HISS gives interstitial H near the interface of amorphous Al2O3 on β-Ga2O3(-201) (4.0 Å into the β-Ga2O3 from interface 2, bonded to 1 O at charge +1, bonded to 2 Ga at charge -1) (remark: one site in one model; the same calculation in HSE06 missed its lab check) a transition level above valence band of β-Ga2O3 (+1/-1) of 5.07 eV.